First-principles data

BaMgS2 [Pnma, #62], (001) surface, 6.9 Å film
functional: HISS
ionisation energy: 6.77 eV

BiGeLiTe3 [P3m1, #156]
functional: HSE
calculated smallest direct gap: 1.396 eV

niobium disilicide (NbSi2) [P3112, #151], neutral N at an interstitial site (N_i), 27-atom cell
functional: WC
DOS near EF (about ±0.4 eV): 0.298 states/eV per atom

HfPt2NiSi4 [Pm]
functional: r²SCAN
DOS near EF (about ±0.4 eV): 0.332 states/eV per atom

GeSSe [Pmm2], sheet, 2 layers
functional: r2SCAN+rVV10
remark: doubtful
EA: 4.03 eV

Ag2GeS2Se [Cmc21, #36], (110) surface, 18.0 Å film
functional: HSE
EA: 4.43 eV

Ca4FeO5 [I4/m, #87], (100) surface, 3.7 Å film
functional: MACE-MPA-0 (machine-learned potential)
E_surf: 0.90 J/m2

BiGaO2S [P4mm, #99], P replacing S (P_S), 1 in 6
functional: r²SCAN
total spin magnetic moment of the cell: 1 Bohr magnetons
maximum local spin moment: 0.313 Bohr magnetons